Computed values

hybrid DFT (HSE06) predicts that ZrNiSi (P6₃mc, No. 186) has an average DOS within approximately ±0.2 eV of the Fermi level of 0.194 states/eV per atom, a Hill shear modulus of 103.0 GPa, an E_VRH of 256.2 GPa, an elastic stiffness constant C11 of 302.8 GPa, an elastic stiffness constant C12 of 107.3 GPa and an elastic stiffness constant C13 of 106.4 GPa. DFT-PBEsol gives SiO2 (C2221) (at 6 GPa) (remark: doubtful: two programs disagree under PBEsol) an orientation-averaged linear thermal expansion coefficient αL(300 K) of 8.944 ppm/K and a Gruneisen gamma at 300 K of 0.634. Experiment gives SiO2 (amorphous, fused quartz fiber) at ambient pressure a linear thermal expansion coefficient of 0.5 10⁻⁶/K. Experiment gives SiO2 (α-quartz, P3121) at ambient pressure a Grüneisen parameter of 0.69 (single crystal, 298 K). DFT-PBEsol predicts that Cs₂KRbCa₄Sb₄ (I4mm, No. 107) (-1% uniaxial strain along [100]) has an energy relative to the unstrained structure of 0.397 meV atom⁻¹ and a σ (uniaxial, tension positive) of -0.317 GPa. DFT-PBEsol predicts that YTlSe₂ (P6₃/mmc, No. 194) has an εs of 22. DFT-PBEsol predicts that dibarium stannate (Pbam, No. 55) has an enthalpy of formation of -2.3 eV/atom. hybrid DFT (HSE06) gives LaAgNiZn (R3m, No. 160) a θD from elastic constants of 216.4 K. SG4 gives FrCdCl₃ (Pm-3m, No. 221) an enthalpy of formation of -1.4 eV/atom. DFT (LDA) predicts that TiPdAl (P6₃/mmc, No. 194) has an average DOS within approximately ±0.2 eV of the Fermi level of 0.744 states/eV per atom. AM05 predicts that AgSn₅ (Cmmm, No. 65) has an average DOS within approximately ±0.2 eV of the Fermi level of 0.488 states/eV per atom. DFT-PBEsol gives BaOsO₃ (Pm-3m, No. 221) (at 8 GPa) an average DOS within approximately ±0.2 eV of the Fermi level of 0.786 states/eV per atom. HSE12 gives Li2InAlTe4 (I-4) a harmonic mean of the directional hole effective masses of 0.474 m₀, a Hill shear modulus of 13.63 GPa, an E_VRH of 35.29 GPa, an elastic stiffness constant C11 of 39.93 GPa, an elastic stiffness constant C12 of 19.38 GPa and an elastic stiffness constant C13 of 24.47 GPa. hybrid DFT (HSE06) predicts that CaLa₂Ir (R3m, No. 160) has a lowest optical phonon frequency at Γ (imaginary shown as negative) of 49.26 cm⁻¹. optB86b-vdW predicts that NbPt₂ (I4/mmm, No. 139) (remark: without LO-TO splitting) has a maximum zone-center phonon frequency (no LO-TO splitting) of 174 cm⁻¹. N12 gives Cd₃Hg₂STe₄ (R3m, No. 160) a volume of 33 Å3/atom. DFT-PBEsol gives LiZrPtGa (F-43m, No. 216) a calculated smallest direct gap of 1.770 eV. LAK predicts that MgHg₅Se₄Te₂ (P3m1, No. 156) (-2% biaxial strain in the (0001) plane) has a calculated bandgap of 0.0 eV. PBEsol+DMFT gives antiperovskite tetracobalt nitride a max. long-lived d moment (PM state) of 1.726 μ_B and a largest equal-time local magnetic moment of any d shell of 1.915 μ_B. r2SCAN+D3(BJ) gives Cd6S2SeTe3 (P3m1) a calculated smallest direct gap of 0.460 eV. DFT (r2SCAN) predicts that HfTi3Rh4As4 (P-43m) has a harmonic mean of the directional hole effective masses of 0.475 m₀, a frequency of the highest optical mode at Γ in the computed cell of 278.8 cm⁻¹ and a ΔE_mix vs. F-43m TiRhAs and F-43m HfRhAs of 6.722 meV atom⁻¹. hybrid DFT (HSE06) gives Co₆Zn₃Si₂Ge (Cmmm, No. 65) an enthalpy of formation of 0.0 eV/atom. WC predicts that Zn2Si (Fm-3m) has an average DOS within approximately ±0.2 eV of the Fermi level of 0.210 states/eV per atom and a ⟨vF⟩ of 10.36 10⁵ m/s. HSEsol predicts that InAl₇N₅As₃ (Pm, No. 6) (remark: doubtful: the gap is so narrow that the bands may be inverted) has a harmonic mean of the directional hole effective masses of 0.356 m₀. DFT-PBEsol gives CaAl2B2O7 (R32) (remark: without LO-TO splitting) a maximum zone-center phonon frequency (no LO-TO splitting) of 1270 cm⁻¹. r2SCAN+D3(BJ)-ATM gives BaAu₂O₄ (I4₁/a, No. 88) a lowest optical phonon frequency at Γ (imaginary shown as negative) of 89.03 cm⁻¹, a direction-averaged optical dielectric constant of 5.843 and a mean long-wavelength refractive index of 2.417. DFT-PBEsol gives TaPd (P4/nmm, No. 129) (+3% biaxial strain in the (001) plane, other dimensions held) (remark: without LO-TO splitting) a maximum zone-center phonon frequency (no LO-TO splitting) of 175 cm⁻¹. DFT (r2SCAN) gives KGdTe₂ (R-3m, No. 166) (+1.6% uniaxial strain along [0001], other dimensions held) a calculated bandgap of 1.4 eV. MS1 predicts that Al₇P₃Bi₂Sb₂ (R3m, No. 160) (remark: doubtful: it includes the strain energy of another functional's geometry) has an enthalpy of formation of -0.3 eV/atom. DFT-PBEsol gives Ti₆C₃N₂ (C2/m, No. 12) an average DOS within approximately ±0.4 eV of the Fermi level of 0.347 states/eV per atom, a Hill shear modulus of 171.4 GPa, an E_VRH of 412.5 GPa, a Hill-averaged Poisson ratio of 0.203, a longitudinal acoustic velocity (polycrystalline average) of 9.566 km/s and a polycrystalline shear wave velocity of 5.836 km/s. hybrid DFT (HSE06) gives TaSi2 (Cmcm) an average DOS within approximately ±0.2 eV of the Fermi level of 0.329 states/eV per atom. PET-OMAD-S (machine-learned potential) gives HfZrPb₄ (P-1, No. 2) an enthalpy of formation of 0.0 eV/atom. GLLB-SC predicts that MgCdSnS₃ (P3m1, No. 156) has an average electron effective mass of 0.33 m₀. PET-MAD-S 1.6 (machine-learned potential) gives LaScRh (P4/nmm) (remark: doubtful: it relaxed to a cell whose proportions differ from the given one's by over 8%) an elastic stiffness constant C44 of 0.77 GPa and a Hill-averaged Poisson ratio of 0.459.